Computed values

The recoil ejection of O from the surface of pristine Ge(100) in the p(2×2) buckled-dimer reconstruction after an uptake of 1.6 O atoms nm⁻² (kick along the outward normal to the O atom, which has 2 O-Ge bonds to the surface and lies 0.10 Å below the highest atom, 1.28 nm² cell at 0 K, one trajectory after a recoil of 7.325 eV) was studied in r²SCAN molecular dynamics, where its surface-normal KE of O (t = 5.93 fs) equals 5.81 eV, its surface-normal KE of O (t = 13.09 fs) equals 3.26 eV, its surface-normal KE of O (t = 22.77 fs) equals 1.78 eV, its surface-normal KE of O (t = 34.34 fs) equals 1.29 eV, its surface-normal KE of O (t = 47.28 fs) equals 0.99 eV and its surface-normal KE of O (t = 63.71 fs) equals 0.81 eV.
Within r²SCAN molecular dynamics, the recoil ejection of O from the surface of fluorinated cubic bixbyite In$_2$O$_3$(111) with 3.4 bridging F/nm² (kick along the outward normal to the O atom, which has 4 O-In bonds to the surface and lies 1.83 Å below the highest atom, 1.78 nm² cell at 0 K, one trajectory after a recoil of 8.18 eV) is found to have a surface-normal KE of O (t = 62.97 fs) of 0.71 eV and a surface-normal KE of O (t = 79.06 fs) of 0.56 eV.
Within r²SCAN molecular dynamics, the recoil ejection of O from the surface of surface obtained by adding 14.2 O atoms per nm² to bare W(110) (kick along the outward normal to the O atom, which has 3 O-W bonds to the surface and is outermost, 0.85 nm² cell at 0 K, one trajectory after a recoil of 7.217 eV) is found to have a surface-normal KE of O (t = 6.04 fs) of 5.28 eV, a surface-normal KE of O (t = 13.99 fs) of 2.23 eV, a surface-normal KE of O (t = 26.02 fs) of 1.05 eV, a surface-normal KE of O (t = 43.04 fs) of 0.52 eV and a surface-normal KE of O (t = 64.04 fs) of 0.35 eV.